Calculations on gaseous PbCl⁺ (singlet, cation of: lead monochloride) with ωB97X-D3(BJ) yield a Hirshfeld charge on the Pb atom of 1.09 e and a Hirshfeld charge on the Cl atom of -0.09 e.
Calculations on gaseous PbBr2⁻ (doublet, anion of: lead dibromide) with ωB97X-D3(BJ) yield a Hirshfeld charge on the Pb atom of -0.08 e, a Hirshfeld charge on each Br atom of -0.46 e, a Hirshfeld spin population on the Pb atom of 0.89 and a Hirshfeld spin population on each Br atom of 0.05.
With ωB97X-D3(BJ), we obtain for gaseous PbF3 (name: lead trifluoride) a Hirshfeld charge on the Pb atom of 0.84 e, a Hirshfeld charge on each F atom of -0.28 e, a Hirshfeld spin population on the Pb atom of 0.46 and a Hirshfeld spin population on each F atom of 0.18.
With ωB97X-D3(BJ), we obtain for gaseous PbO⁺ (doublet, cation of: lead monoxide) a Hirshfeld charge on the Pb atom of 1.19 e, a Hirshfeld charge on the O atom of -0.19 e, a Hirshfeld spin population on the Pb atom of 0.03 and a Hirshfeld spin population on the O atom of 0.97.
With ωB97X-D3(BJ), we obtain for gaseous PbI2⁺ (doublet, rearranged, cation of: lead diiodide) a Hirshfeld charge on the Pb atom of 0.73 e, a Hirshfeld charge on each I atom of 0.14 e, a Hirshfeld spin population on the Pb atom of 0.00 and a Hirshfeld spin population on each I atom of 0.50.
Calculations on gaseous PbCl3 (name: lead trichloride) with ωB97X-D3(BJ) yield a Hirshfeld charge on the Pb atom of 0.57 e, a Hirshfeld charge on each Cl atom of -0.19 e, a Hirshfeld spin population on the Pb atom of 0.38 and a Hirshfeld spin population on each Cl atom of 0.21.
With ωB97X-D3(BJ), we obtain for gaseous PbOF⁻ (singlet, anion of: fluorooxolead) a Hirshfeld charge on the Pb atom of 0.15 e, a Hirshfeld charge on the O atom of -0.67 e and a Hirshfeld charge on the F atom of -0.48 e.
With ωB97X-D3(BJ), we obtain for gaseous Pb(OH)4 (name: tetrahydroxolead) a Hirshfeld charge on the Pb atom of 0.82 e and a Hirshfeld charge on each hydroxo ligand of -0.20 e.
Calculations on gaseous PbMe2⁻ (doublet, anion of: dimethyllead) with ωB97X-D3(BJ) yield a Hirshfeld charge on the Pb atom of -0.29 e, a Hirshfeld charge on each methyl ligand of -0.36 e, a Hirshfeld spin population on the Pb atom of 0.89 and a Hirshfeld spin population on each methyl ligand of 0.06.
Calculations on gaseous PbOCl⁻ (singlet, anion of: chlorooxolead) with ωB97X-D3(BJ) yield a Hirshfeld charge on the Pb atom of 0.17 e, a Hirshfeld charge on the O atom of -0.65 e and a Hirshfeld charge on the Cl atom of -0.52 e.